DFT results

With r²SCAN, we obtain for the (Vac_O–N_O) defect complex in Si₂N₂O (space group Cmc2₁) (in its lowest form at each charge) (remark: the supercell may bias an open shell's anisotropy; not checked against measurements) a lowest principal value of the elastic dipole (positive if it expands the crystal) (charge 0) of -13.2 eV, a middle principal value of the elastic dipole (positive if it expands the crystal) (charge 0) of -3.0 eV and a highest principal value of the elastic dipole (positive if it expands the crystal) (charge 0) of 0.0 eV.
With PBEsol ΔSCF on r2SCAN+rVV10 geometries, we obtain for a C atom (bonded to H, 2 C and Ni; one of 4 alike) of intact adsorbed NiCp2 on bare Ru(0001) (coverage 0.99 per nm²) (remark: its lab check passed, but had no case like this; partly dissociated, with a bond stretched by over 18%) a core-level C 1s binding energy (from the Fermi level, calibrated to one measured line) of 284.30 eV.
Calculations on an intermediate of the gas-phase ligand exchange MoH(O)2Br + AlH3 → MoH2(O)2 + AlH2Br (singlet, whose only reacting bonds are the old Mo-Br and the new Mo-H) with ωB97X-D3(BJ) yield an entropy at 298 K and 1 bar relative to the separated reactants of -129.5 J/(mol K), a O-Al distance (additional bond between the two reactants) of 1.71 Å, a O-Al Mayer bond order (additional bond between the two reactants) of 1.01 and a total Hirshfeld charge on the first reactant's atoms of -0.25 e.
With r2SCAN-D4//ωB97X-D3(BJ), we obtain for the gas-phase addition MoO2Cl2 + SiCl(CH3)3 → MoO(Si(CH3)3(O))Cl3 (remark: not checked against measurements) a reaction enthalpy at 298 K of -35.0 kJ/mol.
Calculations on the surface reaction MoF₅_ad → MoF₄_ad + F_ad on Si-terminated Mo₃Si(110) in the presence of 17.7 coadsorbed Mo per nm² (1.35 nm² cell) with rev-vdW-DF2 (remark: this method missed its lab check on clean surfaces' barriers; an adsorbed state may be short-lived; it may split as it lands; further bonds break past the saddle) yield an activation barrier from the adsorbed reactant of 0.00 eV.
With rev-vdW-DF2//r2SCAN+rVV10, we obtain for cubic TaN(100), bare before modification, with each of 10.4 N per nm² replaced by 2 O (0.77 nm² cell) (remark: a rebuilt layer, which a real surface needn't reach; r2SCAN+rVV10's magnetism here may be an artefact; the slab may be too thin; the starting surface has a lower form) a work function of 5.52 eV and a change in work function from the unmodified surface of 2.01 eV.
Calculations on centrosymmetric orthorhombic (Pbcn) Hf₀.₅Zr₀.₅O₂ with Al dopants on 12.5% and Mo dopants on 6.25% of the metal sites (stress-free, one quasi-random Hf13Zr13Al4Mo2O64 cell) with r²SCAN (remark: not checked against measurements) yield an energy relative to the polar Pca21 phase of -23.7 meV per formula unit.
Calculations on an In atom (bonded to 5 O and 1 H; to 5 O without the defect; 1.95 Å from the defect) at interstitial H (charge -1; as H on metal; nearest metals In at 1.9 Å, In at 2.0 Å, Zn at 2.3 Å, Zn at 2.8 Å and In at 3.2 Å) in amorphous phase of In-Ga-Zn-O with 3:1:2 cation stoichiometry with r²SCAN (remark: such values missed their lab check, which had only other elements; a learned potential made the glass; usually not the lowest form at this charge) yield a quadrupole coupling C_Q of ¹¹⁵In of 231 MHz and a field-gradient asymmetry η of 0.57.
With ωB97M-V/SMD//B3LYP-D4, we obtain for the breaking of the Al-P bond in a cluster model of AlP, AlCl₂(H₂O)-PH₂, on reaction with HBr in the aqueous phase (3 further explicit waters, etchant at 1 mol/L, its parts already together, a path on which the metal first binds the new group) (remark: this method missed its lab check; includes the metal's uptake of water; the metal may hold too few waters) a Gibbs energy of the product complex relative to the separated reactants (25 °C) of -76.8 kJ/mol.
Calculations on intergranular diffusion of Nb along the Σ5 (310)[001] symmetrical tilt boundary in fcc Rh with PBEsol (remark: the same calculation in r2SCAN missed its lab check) yield an energy of the substitutional Nb above the most stable state of Nb there of 0.00 eV, an energy of the pair of substitutional Nb and a vacancy on Rh sites above the most stable state of Nb there of 1.41 eV and an energy of the Nb interstitial or interstitialcy above the most stable state of Nb there of 0.95 eV.
Calculations on amorphous indium gallium oxide (1:5 In:Ga) with one O replaced by F (at an O site originally bonded to Ga at 1.83 Å, Ga at 1.95 Å, Ga at 1.95 Å) with HISS (remark: a learned potential made the glass; not checked against measurements; one site in one model) yield a Fermi level, counted upwards from the conduction band minimum, at which the ion takes two electrons and parts into a neutral O vacancy and a distant ion (charge +1) of 0.52 eV.
With RPBE at r2SCAN's lattice, we obtain for the (Hᵢ–Ge_La) defect complex in A-type La₂O₃ (charge +2, C1 symmetry, local vibrational mode: the 2nd highest of 3 found about its light atoms, a bend or wag of H across its bond to O) a harmonic wavenumber of 872 cm-1.